PET-OMat-S (machine-learned potential) run on Cu5Co7 (P3m1) finished: Voigt–Reuss–Hill shear modulus = 69.10 GPa, Young's modulus (Voigt–Reuss–Hill average) = 181.7 GPa, C11 = 277.3 GPa, C12 = 136.0 GPa, C13 = 87.35 GPa, C33 = 296.9 GPa
PET-OMAD-S (machine-learned potential) run on Ta3W13 (Amm2) finished: Voigt–Reuss–Hill shear modulus = 105.0 GPa, Young's modulus (Voigt–Reuss–Hill average) = 278.9 GPa, Poisson's ratio (Voigt–Reuss–Hill average) = 0.328, polycrystalline longitudinal sound velocity = 4.647 km s⁻¹, polycrystalline shear wave velocity = 2.351 km s⁻¹, Debye temperature Θ_D from the average sound velocity = 311.2 K
MACE-MPA-0+D3(BJ) (machine-learned potential) run on Ge2TiSiO8 (Pmmm) finished: Voigt–Reuss–Hill shear modulus = 140.4 GPa, Young's modulus (Voigt–Reuss–Hill average) = 349.9 GPa, Poisson's ratio (Voigt–Reuss–Hill average) = 0.246, polycrystalline longitudinal sound velocity = 8.980 km s⁻¹, polycrystalline shear wave velocity = 5.213 km s⁻¹, Debye temperature Θ_D from the average sound velocity = 817.4 K
SevenNet-l3i5 (machine-learned potential) run on Mg3SnSi2O8 (C2/m) finished: Voigt–Reuss–Hill shear modulus = 39.95 GPa, Young's modulus (Voigt–Reuss–Hill average) = 102.0 GPa, Poisson's ratio (Voigt–Reuss–Hill average) = 0.276, polycrystalline longitudinal sound velocity = 6.022 km s⁻¹, polycrystalline shear wave velocity = 3.349 km s⁻¹, Debye temperature Θ_D from the average sound velocity = 478.3 K
MACE-MPA-0 (machine-learned potential) run on Y5TiZn6 (Immm) finished: Voigt–Reuss–Hill shear modulus = 24.52 GPa, Young's modulus (Voigt–Reuss–Hill average) = 64.04 GPa, Poisson's ratio (Voigt–Reuss–Hill average) = 0.306, polycrystalline longitudinal sound velocity = 3.932 km s⁻¹, polycrystalline shear wave velocity = 2.080 km s⁻¹, Debye temperature Θ_D from the average sound velocity = 248.5 K
DFT-PBEsol run on CaSnBi2O8 (Cmmm) finished: Voigt–Reuss–Hill shear modulus = 59.76 GPa, Young's modulus (Voigt–Reuss–Hill average) = 156.1 GPa, Poisson's ratio (Voigt–Reuss–Hill average) = 0.306, polycrystalline longitudinal sound velocity = 5.479 km s⁻¹, polycrystalline shear wave velocity = 2.895 km s⁻¹, Debye temperature Θ_D from the average sound velocity = 402.9 K
PET-OMat-S (machine-learned potential) run on ScTi4In5 (P4/mmm) finished: Voigt–Reuss–Hill shear modulus = 47.21 GPa, Young's modulus (Voigt–Reuss–Hill average) = 119.5 GPa, C11 = 134.2 GPa, C12 = 54.66 GPa, C13 = 65.20 GPa, C33 = 125.7 GPa
BEEF-vdW run on CsRhS2 (R3m) finished: Voigt–Reuss–Hill shear modulus = 32.87 GPa, Young's modulus (Voigt–Reuss–Hill average) = 83.12 GPa, C11 = 115.5 GPa, C12 = 39.26 GPa, C13 = 31.08 GPa
MACE-MPA-0 (machine-learned potential) run on BaMgAg2Nb2O8 (P-3) finished: Voigt–Reuss–Hill shear modulus = 23.26 GPa, Young's modulus (Voigt–Reuss–Hill average) = 63.32 GPa, C11 = 115.6 GPa, C12 = 70.21 GPa, C13 = 50.92 GPa, C33 = 111.7 GPa
PET-OMat-S (machine-learned potential) run on Co2TaAl (P4/mmm) finished: Voigt–Reuss–Hill shear modulus = 80.95 GPa, Young's modulus (Voigt–Reuss–Hill average) = 212.7 GPa, C11 = 276.6 GPa, C12 = 136.3 GPa, C13 = 152.3 GPa, C33 = 281.1 GPa
DFT-PBEsol run on chalcopyrite AgTlTe2 finished: Voigt–Reuss–Hill shear modulus = 12.44 GPa, Young's modulus (Voigt–Reuss–Hill average) = 33.88 GPa, C11 = 50.14 GPa, C12 = 36.17 GPa, C13 = 35.94 GPa, C33 = 51.04 GPa
MACE-MPA-0 (machine-learned potential) run on Ti5WRu4 (P4/mmm) finished: Voigt–Reuss–Hill shear modulus = 95.96 GPa, Young's modulus (Voigt–Reuss–Hill average) = 250.4 GPa, C11 = 380.9 GPa, C12 = 131.7 GPa, C13 = 123.6 GPa, C33 = 401.8 GPa
PET-OMat-S (machine-learned potential) run on NiGe2 (C2/m) finished: Voigt–Reuss–Hill shear modulus = 42.85 GPa, Young's modulus (Voigt–Reuss–Hill average) = 112.9 GPa, Poisson's ratio (Voigt–Reuss–Hill average) = 0.318, polycrystalline longitudinal sound velocity = 4.696 km s⁻¹, polycrystalline shear wave velocity = 2.427 km s⁻¹, Debye temperature Θ_D from the average sound velocity = 324.3 K
SevenNet-l3i5 (machine-learned potential) run on Ba2ScC4 (I4/mmm) finished: Voigt–Reuss–Hill shear modulus = 17.37 GPa, Young's modulus (Voigt–Reuss–Hill average) = 46.33 GPa, C11 = 147.7 GPa, C12 = 51.81 GPa, C13 = 11.20 GPa, C33 = 49.57 GPa
MACE-MPA-0 (machine-learned potential) run on Pd3Sb2 (Ibam) finished: Voigt–Reuss–Hill shear modulus = 23.96 GPa, Young's modulus (Voigt–Reuss–Hill average) = 66.57 GPa, Poisson's ratio (Voigt–Reuss–Hill average) = 0.390, polycrystalline longitudinal sound velocity = 3.705 km s⁻¹, polycrystalline shear wave velocity = 1.576 km s⁻¹, Debye temperature Θ_D from the average sound velocity = 197.5 K
DFT-r2SCAN run on MgSnN2 (magnesium tin nitride) (Cm) finished: Voigt–Reuss–Hill shear modulus = 64.20 GPa, Young's modulus (Voigt–Reuss–Hill average) = 165.8 GPa, Poisson's ratio (Voigt–Reuss–Hill average) = 0.292, polycrystalline longitudinal sound velocity = 6.556 km s⁻¹, polycrystalline shear wave velocity = 3.555 km s⁻¹